Calculated properties

We ran a mean-field microkinetic model on optB88-vdW//rev-vdW-DF2 (worse than guessing on published processes) on thermal ALD Co on Co(0001), pulse sequence Co(CH$_2$CHCH$_2$)(CO)$_3$ → O$_2$ → CH$_3$OH (doses: 10 Pa for 2 s then 100 Pa for 10 s then 100 Pa for 10 s, with 5 s purges) (remark: this model missed its lab check; the model has no sink for the precursor's carbon, so any that stays limits growth; no sign that the precursor is stable; saturation is unsure, as dense layers rebuild the surface) and found that its highest temperature of the ALD window (scanned from 50 to 400 °C) is 400 °C.